Computed values

Mg₄TaNbN₆ (Cm) by DD-RSH-CAM -> theoretical E_g^dir 4.849 eV
Pb2CdSn2S5 (R-3m) by HSE06 -> theoretical E_g^dir 0.652 eV